Simulation summary

[PET-OMat-S (machine-learned potential)] rhombohedral NiGeO3 (#155), R32-ordered, unlike-pair fraction 75%: relative energy vs. the R-3 ordering with 25% heteroatomic pairs = 45.09 meV/atom